Within DFT-PBE, Al5As8Ga3 (space group #156) (biaxially strained by +2.4% in the (11-20) plane) is found to have a hole mass (harmonic mean over directions) of 0.120 m_e, an energy relative to the unstrained cell of 11.55 meV/atom and a mean in-plane stress, positive in tension of 3.189 GPa.